Calculated properties

Calculations on a film, in (0001) orientation, of Pt2In3 (ca. 11 Å thick, outermost indium exchanged for gallium) with DFT (PBEsol) (remark: doubtful) yield a work function Φ of 4.8 eV.

Calculations on a neutral Te vacancy (6-fold site) in a sheet of ScTe3 (32-atom cell) with DFT (PBEsol) (remark: doubtful) yield a work function Φ of 4.7 eV.

Calculations on the (100) surface of MgPtPd4 in Cmmm (5.9 Å film) with hybrid DFT (HSE06) yield a work function Φ of 4.9 eV.

With DFT (r2SCAN), we obtain for the (100) surface of CrRh in Cmmm (5.7 Å film) a work function Φ of 4.7 eV.

Calculations on the (110) surface of NbCo2Ga in Fm-3m (4.2 Å film) with DFT (PBEsol) yield a work function Φ of 4.4 eV.

Calculations on the (001) surface of Sc2As in P4/nmm (film thickness 7.4 Å) with r2SCAN+D3(BJ)-ATM yield a work function Φ of 2.4 eV.

Calculations on the (001) surface of NbVMo3 in Cmcm (4.4 Å film) with hybrid DFT (HSE06) yield a work function Φ of 4.5 eV.

Calculations on the (010) surface of Ta3W2Mo3 in Immm (4.5 Å film) with DFT (LDA) yield a work function Φ of 4.5 eV.

Calculations on the (11-20) surface of Sc2Au4ZnGa in R-3m (film thickness 11.5 Å) with hybrid DFT (HSE06) yield a work function Φ of 4.2 eV.

With DFT (PBEsol), we obtain for a film, in (101) orientation, of Hf2Ni2Ga (thickness t ≈ 12 Å (ordered-cell indices), Co substitution at the outermost Ni sites) a work function Φ of 3.7 eV.

Calculations on the (100) surface of LaAu6 in C2/c (film thickness 7.7 Å) with DFT (r2SCAN) yield a work function Φ of 4.6 eV.

With DFT (PBEsol), we obtain for the (010) surface of AuCuNi3Sn2 in Cm (film thickness 3.9 Å) a work function Φ of 4.6 eV.

Calculations on the (001) surface of Nb4Au in C2/m (film thickness 16.2 Å) with r2SCAN+rVV10 yield a work function Φ of 3.7 eV.

Calculations on the (101) surface of FeCo4 in I4/m (film thickness 7.6 Å) with hybrid DFT (HSE06) yield a work function Φ of 4.2 eV.

Calculations on the (10-10) surface of Mg3Sc3Pd2Au in P-62m (film thickness 12.4 Å) with hybrid DFT (HSE06) yield a work function Φ of 3.5 eV.

Calculations on the (001) surface of TiNiAl2 in Cmcm (film thickness 15.6 Å) with DFT (r2SCAN) yield a work function Φ of 4.1 eV.

Calculations on the (100) surface of MnAuZn2 in I-4m2 (film thickness 8.0 Å) with DFT (r2SCAN) yield a work function Φ of 4.3 eV.

With hybrid DFT (HSE06), we obtain for the (0001) surface of Mg4Pt3 in R-3m (film thickness 21.2 Å) a work function Φ of 3.3 eV.

With hybrid DFT (HSE06), we obtain for the (100) surface of Sc2ZrO in Cmmm (film thickness 7.2 Å) a work function Φ of 3.7 eV.

Calculations on the (10-10) surface of Fr2BiF6 in P-3m1 (film thickness 11.4 Å) with r2SCAN-L yield a work function Φ of 4.9 eV.

Calculations on a film, in (10-10) orientation, of BaRh2In (thickness t ≈ 12 Å (ordered-cell indices), Co substitution at the outermost Rh sites) with DFT (LDA) yield a work function Φ of 2.6 eV.

Calculations on the (010) surface of V9Cu in Cmmm (4.0 Å film) with hybrid DFT (HSE06) yield a work function Φ of 4.4 eV.

With DFT (PBEsol), we obtain for the (001) surface of Y2PtSi in P21/m (7.3 Å film) (remark: doubtful) a work function Φ of 2.6 eV.

With hybrid DFT (HSE06), we obtain for the (010) surface of RhNi3Si2 in Pmc21 (13.8 Å film) (remark: doubtful) a work function Φ of 4.6 eV.

With optB86b-vdW, we obtain for the (100) surface of Pu2Pt2In in P4/mbm (film thickness 3.8 Å) (remark: not the ground state) a work function Φ of 3.0 eV.

With DFT (r2SCAN), we obtain for the (11-20) surface of CoPdNi4 in P3m1 (film thickness 3.8 Å) a work function Φ of 4.4 eV.

Calculations on the (11-20) surface of NiSnSb2 in P3m1 (4.1 Å film) with DFT (PBEsol) yield a work function Φ of 4.6 eV.

With hybrid DFT (HSE06), we obtain for the (110) surface of YbHg in Pm-3m (15.6 Å film) a work function Φ of 3.2 eV.

With DFT (PBEsol), we obtain for the (001) surface of Ag4Al7 in C2/m (film thickness 13.1 Å) a work function Φ of 4.3 eV.

Calculations on the (101) surface of Ba4AgIn in P4/mmm (film thickness 7.9 Å) with DFT (PBEsol) yield a work function Φ of 2.4 eV.

With N12, we obtain for a film, in (100) orientation, of PdNi4 (~7 Å thick ({211} of the parent cubic lattice), outermost Ni replaced by Fe) a work function Φ of 4.1 eV.

With hybrid DFT (HSE06), we obtain for the (110) surface of Ti2WCu in P4/mmm (film thickness 4.5 Å) a work function Φ of 4.2 eV.